## non-crystalline In-Zn oxide of metal composition In:Zn = 1:2, O atom (bonded to 3 Zn; 2.81 Å from the defect) at an O vacancy holding two H (charge 0; as two H on metals; the missing O was bonded to 4 In; nearest metals In at 2.3 Å, In at 2.6 Å, In at 2.6 Å, In at 2.8 Å and Zn at 3.0 Å)
HSE06 on r2SCAN geometries results
remark: such values missed their lab check; a learned potential made the glass
NQCC C_Q for ¹⁷O: 3.72 MHz

## Ga2O3 in the amorphous state, O atom (bonded to 4 Ga; 2.47 Å from the defect) at interstitial H (charge -1; as H on metal; nearest metals Ga at 1.6 Å, Ga at 2.8 Å, Ga at 2.9 Å, Ga at 3.0 Å and Ga at 3.2 Å)
LAK on r2SCAN geometries results
remark: such values missed their lab check; a learned potential made the glass; usually not the lowest form at this charge
NQCC C_Q for ¹⁷O: 3.85 MHz

## low-density non-crystalline InGaZnO4 (mass density 5.24 g/cm³), O atom (bonded to 2 Ga and 1 Zn; 2.91 Å from the defect) at an O vacancy holding one H (charge -1; as H on metal; the missing O was bonded to 2 In and 2 Zn; nearest metals In at 1.7 Å, Zn at 1.8 Å, In at 2.1 Å, Zn at 2.3 Å and Ga at 3.4 Å)
HSE06 on r2SCAN geometries results
remark: such values missed their lab check; a learned potential made the glass; it may ionize in a larger cell; metals trap two of the electrons, and in HSE06 such forms are almost never as stable as charge +1; the sign means little, as η is near 1
NQCC C_Q for ¹⁷O: 4.95 MHz

## non-crystalline In-Zn oxide of metal composition In:Zn = 1:3, O atom (bonded to 1 In and 3 Zn; 2.77 Å from the defect) at an O vacancy (charge 0; the missing O was bonded to 3 In and 1 Zn; nearest metals In at 2.0 Å, In at 2.0 Å, In at 2.7 Å, Zn at 2.7 Å and Zn at 2.9 Å)
LAK on r2SCAN geometries results
remark: such values missed their lab check; a learned potential made the glass; it may ionize in a larger cell
NQCC C_Q for ¹⁷O: 2.82 MHz